r2SCAN+rVV10 run on SrHgGeSe4 (Ama2) finished: electron DOS mass = 0.48 m₀, electron effective mass in the lightest direction = 0.40 m₀, maximum directional electron effective mass = 0.72 m₀, energy separation to the next conduction band at the CBM = 1.03 eV, hole density-of-states effective mass = 0.84 m₀, minimum eigenvalue of the hole effective-mass tensor = 0.32 m₀